Within r2SCAN+SOC, electrons in AgCuIn2Sn2S8 (Imm2) (remark: The undoped crystal's own electrons and holes change the coefficient by 10 μV/K or more up to 10¹⁸ per cm³ at 900 K, and the second set's often at heavier doping and lower temperature too. Those values hang on the gap, and on giving electrons and holes the same relaxation time. r2SCAN usually makes a gap too narrow. HSE06 gives these bands a gap of 1.38 eV) is found to have a Seebeck coefficient at 900 K (doping 1e+18 per cm³) of -363 μV/K, a Seebeck coefficient at 900 K (doping 1e+19 per cm³) of -332 μV/K and a Seebeck coefficient at 900 K (doping 1e+20 per cm³) of -191 μV/K.
Within HSE06+SOC, p-type transport in InPS4 (#82) is found to have a Seebeck coefficient at 900 K (doping 1e+18 per cm³) of 743 μV/K, a Seebeck coefficient at 900 K (doping 1e+19 per cm³) of 545 μV/K, a Seebeck coefficient at 900 K (doping 1e+20 per cm³) of 350 μV/K and a Seebeck coefficient at 900 K (doping 1e+21 per cm³) of 178 μV/K.